Computed values

1. rutile GeO2 [P42/mnm], N on O's site next to N on O's site, charge -1, spin 1/2, about C1 symmetry, nucleus: O with 3 Ge at 1.87 to 1.93 Å, 2.68 Å from the atom with the most spin: PBEsol on HSE06 geometries isotropic ¹⁷O HFCC -4.82 MHz, anisotropic ¹⁷O hyperfine coupling constant b (A∥ = a + 2b) -3.75 MHz, ¹⁷O nuclear quadrupole coupling e²Qq/h 7.47 MHz, spin-up minus spin-down electron count in the atom's Voronoi cell 0.022 electrons
2. polar orthorhombic HfO$_{2}$ [Pca2$_{1}$], silicon–titanium complex (SiHf–TiHf), charge +1, spin 1/2, about C1 symmetry, nucleus: O with 3 Hf at 2.00 to 2.23 Å, 2.79 Å from the atom with the most spin: HSE06 (remark: a lower, rearranged state exists; the electron may be partly the host's own) isotropic ¹⁷O HFCC -6.86 MHz, anisotropic ¹⁷O hyperfine coupling constant b (A∥ = a + 2b) -6.09 MHz, ¹⁷O nuclear quadrupole coupling e²Qq/h 1.85 MHz, asymmetry parameter of the electric-field-gradient (EFG) tensor 0.46, spin-up minus spin-down electron count in the atom's Voronoi cell 0.033 electrons, site-projected net spin of s character (PAW sphere) 0.001 electrons
3. beta-Ga$_{2}$O$_{3}$, beryllium–tin complex (BeGa–SnGa), charge +1, spin 1/2, on the Ga site with 4 O at a mean 1.84 Å and the Ga site with 6 O at a mean 2.00 Å, about Cs symmetry, nucleus: O with 1 Be at 1.95 Å and 2 Ga at 2.10 Å, with the most spin: PBEsol on HSE06 geometries isotropic ¹⁷O HFCC -26.7 MHz, anisotropic ¹⁷O hyperfine coupling constant b (A∥ = a + 2b) -95.8 MHz, ¹⁷O nuclear quadrupole coupling e²Qq/h -8.74 MHz, spin-up minus spin-down electron count in the atom's Voronoi cell 0.665 electrons
4. monoclinic ZrO$_{2}$, titanium–vacancy complex (TiZr–VO), charge +1, spin 1/2, on the O site with 3 Zr at a mean 2.09 Å, about C1 symmetry, nucleus: O with 1 Ti at 2.12 Å and 3 Zr at 2.14 to 2.25 Å, 2.12 Å from the atom with the most spin: HSE06 isotropic ¹⁷O HFCC -4.02 MHz, anisotropic ¹⁷O hyperfine coupling constant b (A∥ = a + 2b) -2.80 MHz, ¹⁷O nuclear quadrupole coupling e²Qq/h 0.44 MHz, asymmetry parameter of the electric-field-gradient (EFG) tensor 0.69, spin-up minus spin-down electron count in the atom's Voronoi cell 0.017 electrons, p-orbital spin population in the atom's PAW sphere 0.005 electrons
5. sapphire (Al$_{2}$O$_{3}$), rhodium dopant on an aluminum site (RhAl), charge +2, spin 1, about C1 symmetry, nucleus: O with 3 Al at 1.90 to 2.08 Å and 1 Rh at 1.95 Å, 1.95 Å from the atom with the most spin: PBEsol on HSE06 geometries isotropic ¹⁷O HFCC -2.21 MHz, anisotropic ¹⁷O hyperfine coupling constant b (A∥ = a + 2b) -5.84 MHz, ¹⁷O nuclear quadrupole coupling e²Qq/h -4.33 MHz, spin-up minus spin-down electron count in the atom's Voronoi cell 0.064 electrons
6. bixbyite Y$_{2}$O$_{3}$, bismuth dopant on an yttrium site (BiY), charge -1, spin 1/2, on the Y site with 6 O at a mean 2.28 Å, about C3 symmetry, nucleus: O with 3 Y at 2.19 to 2.28 Å, 2.61 Å from the atom with the most spin, mean of 3 alike: PBEsol on HSE06 geometries (remark: this charge is never the stable one) isotropic ¹⁷O HFCC -28.4 MHz, anisotropic ¹⁷O hyperfine coupling constant b (A∥ = a + 2b) -5.08 MHz, ¹⁷O nuclear quadrupole coupling e²Qq/h -1.90 MHz, spin-up minus spin-down electron count in the atom's Voronoi cell 0.049 electrons
7. MgO, palladium dopant on a magnesium site (PdMg), charge +1, spin 1/2, about D4h symmetry, nucleus: O with 1 Pd at 2.05 Å and 5 Mg at 2.12 to 2.19 Å, 2.05 Å from the atom with the most spin, mean of 4 alike: HSE06 isotropic ¹⁷O HFCC -12.6 MHz, anisotropic ¹⁷O hyperfine coupling constant b (A∥ = a + 2b) -3.92 MHz, ¹⁷O nuclear quadrupole coupling e²Qq/h -5.96 MHz, asymmetry parameter of the electric-field-gradient (EFG) tensor 0.01, spin-up minus spin-down electron count in the atom's Voronoi cell 0.017 electrons, site-projected net spin of s character (PAW sphere) 0.002 electrons
8. ZnO, silver–vacancy complex (AgZn–VO), charge +2, spin 1/2, about Cs symmetry, nucleus: O with 4 Zn at 1.90 to 2.08 Å, 3.02 Å from the atom with the most spin: DD-PBE0 on HSE06 geometries isotropic ¹⁷O HFCC -10.4 MHz, anisotropic ¹⁷O hyperfine coupling constant b (A∥ = a + 2b) -2.42 MHz, ¹⁷O nuclear quadrupole coupling e²Qq/h -0.82 MHz, spin-up minus spin-down electron count in the atom's Voronoi cell 0.015 electrons
9. hafnon (HfSiO$_{4}$), silicon–silicon complex (SiHf–SiHf), charge +3, spin 3/2, about C1 symmetry, nucleus: O with 1 Si at 1.68 Å and 1 Hf at 2.18 Å, 2.82 Å from the atom with the most spin: DD-PBE0 on HSE06 geometries isotropic ¹⁷O HFCC -18.2 MHz, anisotropic ¹⁷O hyperfine coupling constant b (A∥ = a + 2b) -42.3 MHz, ¹⁷O nuclear quadrupole coupling e²Qq/h -13.9 MHz, spin-up minus spin-down electron count in the atom's Voronoi cell 0.831 electrons
10. HfZrO4 [Pc], Ga on Hf's site next to Y on Hf's site, polar orthorhombic phase, Hf and Zr in alternate (001) planes, charge -1, spin 1/2, about C1 symmetry, nucleus: O with 1 Ga at 1.95 Å, 1 Zr at 2.27 Å and 1 Y at 2.52 Å, with the most spin: HSE06 (remark: a lower, rearranged state exists) isotropic ¹⁷O HFCC -49.7 MHz, anisotropic ¹⁷O hyperfine coupling constant b (A∥ = a + 2b) -105 MHz, ¹⁷O nuclear quadrupole coupling e²Qq/h -10.9 MHz, asymmetry parameter of the electric-field-gradient (EFG) tensor 0.61, spin-up minus spin-down electron count in the atom's Voronoi cell 0.685 electrons, site-projected net spin of s character (PAW sphere) 0.011 electrons
11. tetragonal TiSrO$_{3}$ [I4/mcm], aluminum–vacancy complex (AlTi–VO), charge +2, spin 1/2, on the O site with 4 Sr and 2 Ti at a mean 2.49 Å, about C1 symmetry, nucleus: O with 1 Al at 1.85 Å, 1 Ti at 2.28 Å and 4 Sr at 2.70 to 2.93 Å, with the most spin, mean of 2 alike: DD-PBE0 on HSE06 geometries (remark: some of the distortion may be the host's own) isotropic ¹⁷O HFCC -42.5 MHz, anisotropic ¹⁷O hyperfine coupling constant b (A∥ = a + 2b) -73.1 MHz, ¹⁷O nuclear quadrupole coupling e²Qq/h -7.25 MHz, spin-up minus spin-down electron count in the atom's Voronoi cell 0.463 electrons
12. cassiterite (SnO$_{2}$), tantalum–zinc complex (TaSn–ZnSn), charge +1, spin 1, about C1 symmetry, nucleus: O with 2 Sn at 2.15 to 2.16 Å and 1 Zn at 2.31 Å, with the most spin: HSE06 isotropic ¹⁷O HFCC -25.1 MHz, anisotropic ¹⁷O hyperfine coupling constant b (A∥ = a + 2b) -67.2 MHz, ¹⁷O nuclear quadrupole coupling e²Qq/h -14.2 MHz, asymmetry parameter of the electric-field-gradient (EFG) tensor 0.36, spin-up minus spin-down electron count in the atom's Voronoi cell 0.931 electrons, site-projected net spin of s character (PAW sphere) 0.013 electrons
13. ZrSiO4 [I41/amd], Al on Si's site next to a vacancy of O, charge +2, spin 1/2, about C1 symmetry, nucleus: O with 1 Si at 1.62 Å and 2 Zr at 2.18 to 2.28 Å, 2.45 Å from the atom with the most spin: DD-PBE0 on HSE06 geometries isotropic ¹⁷O HFCC -4.33 MHz, anisotropic ¹⁷O hyperfine coupling constant b (A∥ = a + 2b) -2.39 MHz, spin-up minus spin-down electron count in the atom's Voronoi cell 0.011 electrons
14. bixbyite In$_{2}$O$_{3}$, magnesium–silicon complex (MgIn–SiIn), charge +1, spin 1/2, on the In site with 6 O at a mean 2.18 Å and the In site with 6 O at a mean 2.19 Å, about C1 symmetry, nucleus: O with 1 Si at 1.68 Å and 1 In at 2.34 Å, 2.62 Å from the atom with the most spin: HSE06 (remark: a lower, rearranged state exists) isotropic ¹⁷O HFCC -6.30 MHz, anisotropic ¹⁷O hyperfine coupling constant b (A∥ = a + 2b) -11.2 MHz, ¹⁷O nuclear quadrupole coupling e²Qq/h -4.18 MHz, asymmetry parameter of the electric-field-gradient (EFG) tensor 0.51, spin-up minus spin-down electron count in the atom's Voronoi cell 0.061 electrons, site-projected net spin of s character (PAW sphere) 0.001 electrons
15. anatase TiO$_{2}$ [I4$_{1}$/amd], yttrium–hydrogen complex ($\mathrm{Y_{Ti}}$–$\mathrm{H_{i}}$), charge +1, spin 1/2, about Cs symmetry, nucleus: O with 3 Ti at 1.92 to 1.99 Å, 2.69 Å from the atom with the most spin, mean of 2 alike: DD-PBE0 on HSE06 geometries (remark: a lower, rearranged state exists) isotropic ¹⁷O HFCC -8.97 MHz, anisotropic ¹⁷O hyperfine coupling constant b (A∥ = a + 2b) -7.25 MHz, spin-up minus spin-down electron count in the atom's Voronoi cell 0.042 electrons
16. alpha-quartz SiO$_{2}$ [P3$_{2}$21], gallium–gallium complex (GaSi–GaSi), charge -1, spin 1/2, about C1 symmetry, nucleus: O with 1 Si at 1.58 Å and 1 Ga at 1.78 Å, 2.91 Å from the atom with the most spin: r2SCAN on HSE06 geometries (remark: in a test radical the isotropic part was over 25% off the all-electron value) isotropic ¹⁷O HFCC -2.34 MHz, anisotropic ¹⁷O hyperfine coupling constant b (A∥ = a + 2b) -6.78 MHz